DFT results

compound	system	method	remark	calculated zone-centre energy gap of the cell at the reaction's saddle point [eV]
amorphous SiO2 with one OH group per six Si atoms (Si36O75H6 model)	reaction Si-O + CH3OH → Si-OCH3 + H-O of one molecule with one Si-O bond, a single typical 1.64 Å bond between the attacked Si (bound to 4 O) and the leaving O (bound to 2 Si, bond angle 132°)	PBE0-D3(BJ) on r2SCAN+rVV10 geometries	the glass is a bond-switching model; leaves out any barrier to the bond's final parting	7.45